Crystal, Space group, Method, Result
rhombohedral CdLaAg₂, "R3̄m, No. 166", DFT (LDA), density of states N(E) averaged over approximately EF ± 0.2 eV 0.756 states/eV per atom; avg. Fermi velocity vF 4.687 10⁵ m/s
Pd3MoSe5, R3, DFT-PBEsol, density of states N(E) averaged over approximately EF ± 0.2 eV 0.524 states/eV per atom; Voigt–Reuss–Hill shear modulus 17.38 GPa; polycrystalline Young's modulus (Hill) 49.14 GPa; elastic tensor component C11 144.8 GPa; elastic tensor component C12 85.57 GPa; elastic tensor component C13 69.61 GPa